First-principles data

According to BEEF-vdW on rescaled rev-vdW-DF2 geometries, O in place of one Ta atom 4.6 Å below the Ta(110) surface (O relaxes off the site) (remark: the same calculation in rev-vdW-DF2 missed its lab check on pure metals) has a substitution energy of O for Ta (O referenced to gas-phase H2O minus H2, Ta to solid Ta) of 0.78 eV.

At the r2SCAN-D4/SMD//B3LYP-D4 level, Si–Si bond hydrolysis by liquid water at the (100)-like SiH2-Si edge site of the H-terminated Si10 cage cluster (direct mechanism in pure water, no adduct, 3 extra explicit H2O) (remark: this method missed its lab check; rough, as its top isn't a saddle) shows a Gibbs free energy barrier at 25 °C (largest rise from the reactants or any preceding minimum) of 120.3 kJ mol⁻¹ and a log₁₀(k_TST/s⁻¹) per bond (pure H₂O, 25 °C) of -8.3.

According to r²SCAN, the coincidence interface of Ru(0001) with Ti-terminated TiN(111) (matched at 16:13 surface cells, rotated by 13.9°, TiN strained by 0.3% and 0.3%) (remark: not checked against measurements; an idealized interface) has a work of separation for cohesive failure in the Ru, leaving its interfacial layer bonded to the other side of 4.95 J/m2.

At the r2SCAN+rVV10 level, ZrO2:Gd (Pca2₁, 12.5% cation-site substitution, 3.12% of O sites vacant for charge balance) ((111) thin film under +2% epitaxial strain, equal biaxial, one Zr28Gd4O62 SQS supercell, single-domain, Cartesian 1 along the longest lattice vector of the polar cell, 3 along +P with fluorite as the zero of polarization) (remark: not checked against measurements; the polar phase is strongly distorted; a more distorted form of the stress-free polar phase is lower) shows an elastic tensor component C11 of 265 GPa, an elastic tensor component C22 of 340 GPa, an elastic tensor component C33 of 356 GPa, an elastic tensor component C23 of 117 GPa, an elastic tensor component C13 of 81 GPa and an elastic tensor component C12 of 102 GPa.

At the LAK on r2SCAN geometries level, an In atom (neighbours O at 2.07, 2.10, 2.15 and 2.29 Å; nearest metal Zn at 3.16 Å; 2.15 Å from the defect) with the most spin in its sphere at an O vacancy (charge +1; the missing O was bonded to 2 In and 1 Zn; nearest metals Zn at 1.9 Å, In at 2.2 Å, In at 2.5 Å, Zn at 2.8 Å and Zn at 3.1 Å) in amorphous InGaZnO4 (cooled at 270 K/ps) (remark: a learned potential made the glass; this form is never the stable one in HSE06) shows a l = 0 component of the spin population in the atom's PAW augmentation sphere of 0.103 electrons, a p component of the local spin magnetization in the PAW sphere of 0.072 electrons and a d contribution to the atomic spin moment inside the PAW sphere of 0.003 electrons.

According to HSE06-D3(BJ)//r2SCAN+rVV10, the etch step (*O)SiF3 + HCl(g) → *OH + SiClF3(g) (HCl breaking the last Si-O back bond; once the site has reacted with 1 HF) on amorphous SiO2 with 4.1 OH per nm² (at a site where one Si atom starts bonded to F at 1.56, F at 1.57, F at 1.57, O at 1.59 Å, 1.45 nm² cell) (remark: r2SCAN+rVV10 missed its lab check on barriers; one patch of a glass that a learned potential made; one site of one small amorphous model; the surface is metastable, as it has a lower form) has a forward activation barrier starting from the adsorbed reactant of 1.35 eV, a saddle-point energy relative to the separated reactants of 1.01 eV and a reverse barrier from the adsorbed products of 0.98 eV.

At the ωB97M-V//ωB97X-D3(BJ) level, the gas-phase ligand exchange MoH2Cp2 + AlH3 → MoH3Cp + AlH2Cp (remark: not checked against measurements; the saddle lies below the separated products) shows an activation enthalpy at 298 K relative to the separated reactants on the triplet surface of 85.4 kJ mol⁻¹.

At the ωB97M-V/SMD//B3LYP-D4 level, the aqueous cleavage of the Si-O bond of Si(OSiH3)2(NH2)-OSiH3 (a cluster model of silicon oxynitride) by HF with H3O⁺ (3 further explicit waters, etchant at 1 mol/L, its parts already together, an alternative to the lowest path found, associative path) (remark: this method missed its lab check) shows a Gibbs free energy barrier at 25 °C (largest rise from the reactants or any preceding minimum) of 45.3 kJ mol⁻¹.

At the r²SCAN level, an O vacancy near the interface of monoclinic HfO2(001) on amorphous SiO2 (interface 1 + 3.4 Å into m-HfO2, 3 hafnium neighbours) (remark: one site in one model; a metastable level in HSE06; the same calculation in HSE06 missed its lab check) shows a -1/-2 transition energy with respect to the valence-band top of monoclinic HfO2 of 4.39 eV.

At the r2SCAN+rVV10 level, Sc/F co-substituted tetragonal ZrO2 of space group P42/nmc, with Sc on 3.12% of cation sites and F on 1.56% of anion sites (no applied stress, one SQS realization with cell contents Zr31ScO63F) shows a density of 6.027 g/cm^3 and an effective polar phonon frequency of 205 1/cm.

At the LAK on r2SCAN geometries level, a Zn atom (bonded to 4 O; 3.85 Å from the defect) at an O vacancy (charge 0; the missing O was bonded to 2 In and 2 Zn; nearest metals In at 1.6 Å, Zn at 1.8 Å, Zn at 2.1 Å, In at 2.3 Å and Ga at 3.7 Å) in a-InGaZnO (In:Ga:Zn = 5:1:6) (remark: such values missed their lab check; a learned potential made the glass; the sign means little, as η is near 1) shows a ⁶⁷Zn quadrupolar coupling constant C_Q of -19.9 MHz.

According to r2SCAN + T-matrix and Boltzmann transport, the point defect Mg_Hf in m-HfO2 (-2 charge state, 1 × 10²⁰ defects per cm³, excluding scattering by free carriers, isotropic average) (remark: this method missed its lab check on dopants that give free carriers; the host's anharmonic force constants fit less well than usual) has a lattice thermal conductivity κL at room temperature in the mass-only approximation for defect scattering of 12.2 W/m·K.

At the r2SCAN on r2SCAN+rVV10 geometries level, a Cl atom (in Cl3Si; bonded to Si; one of 2 alike) of reacted Si2Cl6 (split into Cl2Si (on Ir and O), Cl3OSi (with O from the slab, on Ir) and Cl (on Ir)) on Ir(111)-(2×2) with 0.25 ML of O in fcc sites (adsorbate coverage of 0.98 per nm²) (remark: other products may be lower) shows a ground-state QTAIM charge of Cl of -0.72 e.

At the HSE level, an O atom (bonded to 1 Ga at 1.85 Å, 1 Zn at 1.96 Å and 1 In at 2.17 Å; 2.3 Å into the amorphous InGaZn4O7 from the interface) in a stack of HfO2 on InGaZn4O7 (both amorphous) (remark: one small model of the interface) shows an IAO-derived net atomic charge q(O) in the ground state of -1.01 e.

According to r2SCAN+rVV10, ZnMe2 adsorbed on bare NiAl(110) (intact molecule, surface coverage 1.08 nm^-2) (remark: at best metastable, as a reacted form is lower in r2SCAN+rVV10) has a distortion energy of the surface on adsorption of 0.01 eV, a molecular deformation energy on adsorption of 0.48 eV, an interaction energy of the deformed adsorbate and surface of -1.01 eV and a nonlocal dispersion contribution to the adsorption energy of -0.32 eV.

At the r2SCAN+rVV10 level, the reaction S-H* + SiMe3(NMe2) → S-SiMe3* + HNMe2 (first ligand exchange) on Ge(100)-(2×1) with SH-Ge-Ge-H dimers, all oriented the same way along the row (1.28 nm² simulation cell) shows a d(Si-S) of the new bond, product of 2.17 angstrom.

According to GGA-PBEsol, the band of the antisymmetric Hf-N stretch of N bonded to two C and Hf (mixed with the rock of CH3 bonded to N; 2 modes per cell) at the reacting site after the step Si-H* + Hf(NMe2)4 → Si-Hf(NMe2)3* + HNMe2 on Si0.5Ge0.5(100)-(2×1):H (one H bonded to each dimer atom) (slab model with a cell area of 1.2 nm²) (remark: not checked against measurements; one random arrangement of the alloy; the product may have lower forms; rough, from few k-points) has a total in-plane IR intensity per cell (both components added) of 80 km/mol.

According to PBE0-D3(BJ)//ωB97X-D3(BJ), the gas-phase protolysis WOCl4 + (CH3)3CNH2 → WO((CH3)3CNH)Cl3 + HCl (remark: the same calculation in ωB97M-V missed its lab check on transition metals' reaction enthalpies) has a ΔH_rxn at 298 K of -17.3 kJ mol⁻¹.

According to HISS, an O vacancy with added H and F near the interface of amorphous Al2O3 on amorphous InGaZnO4 (0.7 Å into the a-InGaZnO4 from interface 2) (remark: one site in one model; shallow levels aren't counted) has a stable defect charge from VBM to CBM of amorphous InGaZnO4 of 2 e.

According to r2SCAN+rVV10, Hf0.5Zr0.5O2 in space group Pca2₁ (No. 29) ((101) film, biaxial strain ε = +3%, one quasi-random cation arrangement in a Hf16Zr16O64 cell) has a mean Born effective charge on Hf atoms of 5.25 e, a mean Born effective charge on Zr atoms of 5.34 e and a mean Born effective charge on O atoms of -2.65 e.

At the optB88-vdW on rev-vdW-DF2 geometries level, an ordered monolayer of the amine C12H27N (R-NH2 → RNH2*, R = dodecyl) on clean Mo(110) (4.77 molecules/nm², 1 per cell) (remark: this kind of calculation missed its lab check; such changes were mostly too negative; noisy by about 0.05 eV) shows a Φ_coated − Φ_uncoated of -2.70 eV.

According to HSE06+rVV10 on r2SCAN+rVV10 geometries, one scandium adatom on free-standing graphene bearing a Stone-Wales defect (remark: the same calculation in r2SCAN+rVV10 missed its lab check) has a −ΔE_ads at the most stable site, relative to the free atom of 2.89 eV, a transition-state energy for penetration relative to the free atom of 1.92 eV, an energy of the lowest-energy site referenced to the adatom on the pristine sheet of -1.69 eV and a relative energy of the pass-through transition state (zero: adatom on pristine sheet) of 3.12 eV.

According to LAK, Ca3Ge4Ir4 [I-43m] (relaxed using the r2SCAN functional) has a resistivity–mean free path product, constant-λ approximation of 30.2 ×10⁻¹⁶ Ω m².

According to r2SCAN-D4//ωB97X-D3(BJ), the gas-phase dissociative ionization e⁻ + MoCpCl → MoCl + Cp⁺ + 2 e⁻ (remark: not checked against measurements) has a thermodynamic threshold energy at 0 K of 11.79 eV.